Calculated properties

According to r²SCAN, La4GaSnO [Cmcm] has an O 2p projected DOS at the Fermi level (states/eV per O atom) of 0.053.